Within DFT-PBEsol, VPd11 (Cmmm) is found to have an elastic Debye temperature θ_D of 340.0 K.
RbCdInI4Br2 (C2) was studied in DFT-r2SCAN, where its elastic Debye temperature θ_D equals 100.1 K.
CrPdAgAu (Pmmm) was studied in SevenNet-l3i5 (machine-learned potential), where its elastic Debye temperature θ_D equals 235.1 K.
ordered Zn0.5Hg0.5Se (Cm) was studied in SevenNet-0+D3(BJ) (machine-learned potential), where its elastic Debye temperature θ_D equals 156.9 K.
Within PET-OMat-S (machine-learned potential), V4O2H7F (P1) is found to have an elastic Debye temperature θ_D of 479.4 K.
Li2RaSnSe4 (I-42m) was studied in DFT-PBEsol, where its elastic Debye temperature θ_D equals 196.1 K.
Au9Sn (C2/m) was studied in DFT-PBEsol, where its elastic Debye temperature θ_D equals 126.8 K.
Within DFT-PBEsol, LaIrPd (Imma) is found to have an elastic Debye temperature θ_D of 256.0 K.